- CaPd₃Si₂ (space group Imm2), Ta-on-Ca substitution (site 2 of 2), 1 out of 6: TM (remark: doubtful: it includes the strain energy of another functional's geometry) substitution energy E_sub 3.09 eV
- KNa2Au3As2 (space group R-3m), Pb substituting for Na, 1 in 8: DFT (r2SCAN) substitution energy E_sub 1.76 eV
- infinite-layer CaCuO₂, Te-on-Cu substitution, 1 out of 8: PET-MAD-S 1.6 (machine-learned potential) substitution energy E_sub 1.39 eV
- CaPtIn5 (space group P4/mmm), Zn substituting for Pt, 1 in 4: DFT (r2SCAN) substitution energy E_sub 2.08 eV